Computed values

With r2SCAN, we obtain for GaSc4TeSe2 (No. 10) a mean Sc Bader volume of 12.0 Å^3, a mean Ga Bader volume of 31.1 Å^3, a mean Te Bader volume of 35.4 Å^3 and a mean Se Bader volume of 30.6 Å^3.
Calculations on La4SnSi3 (Cm) with r2SCAN yield a mean La Bader volume of 25.7 Å^3, a mean Sn Bader volume of 32.8 Å^3 and a mean Si Bader volume of 27.9 Å^3.
Calculations on SnGa4Pt3Ca2 (No. 115) with r2SCAN yield a mean Ca Bader volume of 14.0 Å^3, a mean Pt Bader volume of 27.1 Å^3, a mean Ga Bader volume of 16.1 Å^3 and a mean Sn Bader volume of 22.6 Å^3.
Calculations on VPu2Tl3Se6 (No. 12) with r²SCAN+rVV10 yield a mean Tl Bader volume of 30.0 Å^3, a mean Pu Bader volume of 20.9 Å^3, a mean V Bader volume of 12.3 Å^3 and a mean Se Bader volume of 30.9 Å^3.
With r²SCAN+U, we obtain for CoRb3O3 (No. 176) a mean Rb Bader volume of 26.9 Å^3, a mean Co Bader volume of 14.6 Å^3 and a mean O Bader volume of 19.1 Å^3.
With r2SCAN, we obtain for TiK2Si3O9 (No. 176) a mean K Bader volume of 19.8 Å^3, a mean Ti Bader volume of 6.7 Å^3, a mean Si Bader volume of 2.8 Å^3 and a mean O Bader volume of 15.9 Å^3.
With r2SCAN, we obtain for Mn4YB4 (No. 13) a mean Y Bader volume of 14.5 Å^3, a mean Mn Bader volume of 10.5 Å^3 and a mean B Bader volume of 10.6 Å^3.
With r2SCAN, we obtain for Mg8NiPt2 (C2/m) a mean Mg Bader volume of 7.2 Å^3, a mean Ni Bader volume of 46.4 Å^3 and a mean Pt Bader volume of 47.7 Å^3.
Calculations on Pd5CdSe (P4/mmm) with r2SCAN yield a mean Pd Bader volume of 16.8 Å^3, a mean Cd Bader volume of 14.8 Å^3 and a mean Se Bader volume of 15.8 Å^3.
Calculations on SrCa2LaSe4 (P2/m) with r²SCAN+rVV10 yield a mean Sr Bader volume of 18.9 Å^3, a mean Ca Bader volume of 14.0 Å^3, a mean La Bader volume of 23.4 Å^3 and a mean Se Bader volume of 37.1 Å^3.
Calculations on Ga5CoHf (No. 123) with r2SCAN yield a mean Hf Bader volume of 14.4 Å^3, a mean Co Bader volume of 13.3 Å^3 and a mean Ga Bader volume of 16.4 Å^3.
Calculations on Y2RhSnSi (C2/m) with r2SCAN yield a mean Y Bader volume of 16.5 Å^3, a mean Rh Bader volume of 22.7 Å^3, a mean Sn Bader volume of 34.5 Å^3 and a mean Si Bader volume of 18.7 Å^3.